the cubic TiCaF6(001) surface (Fm-3m) (4.1 Å film) was studied in SOGGA, where its calculated min. direct gap equals 4.691 eV.